Simulation summary

compound; space group; method; CBM effective mass [m0]
B2SbAs; P-4m2, tetragonal; mBJ; 0.36